Computed values

## TiPt4Se5Te5 in P3m1
HSE06+D3(BJ) results
max. atomic spin moment ms: 0.141 μ_B

## elpasolite K2NaCrF6
LDA results
max. atomic spin moment ms: 2.683 μ_B

## RbMgCrF6 in P312
r2SCAN+rVV10 results
max. atomic spin moment ms: 2.551 μ_B

## FrVTe2 in C2/c, No. 15
r2SCAN results
max. atomic spin moment ms: 2.097 μ_B

## MgMnBi2S4Br2 in C2/m, No. 12
r2SCAN+rVV10 results
remark: not the ground state
max. atomic spin moment ms: 4.473 μ_B

## Ag2PbMnCl6 (11-20) in R-3, No. 148, 13.3 Å thick film
HSE06 results
remark: doubtful: the result may have an error that comes from the set-up or the analysis
max. atomic spin moment ms: 4.611 μ_B

## Fe4ZnGa (110) in C2/m, No. 12, 3.5 Å thick film
PBEsol results
remark: doubtful: the result may have an error that comes from the set-up or the analysis
max. atomic spin moment ms: 2.492 μ_B

## InPO4 in I-4, neutral P vacancy, 30-atom cell
PBEsol results
max. atomic spin moment ms: 0.221 μ_B

## Sc2VAlO6 in R3, No. 146
r2SCAN+D3(BJ)-ATM results
max. atomic spin moment ms: 1.587 μ_B

## CrBO4 (100) in I-4, No. 82, 4.6 Å thick film
HSE06 results
max. atomic spin moment ms: 1.073 μ_B

## RbCaVI4Cl2 in C2, No. 5
PBEsol results
max. atomic spin moment ms: 1.911 μ_B
ΔE_mix vs. P312 RbCaVCl6 and P312 RbCaVI6: -3.067 meV per atom

## MnSn2O2Cl2, ultrathin sheet
r2SCAN results
max. atomic spin moment ms: 4.316 μ_B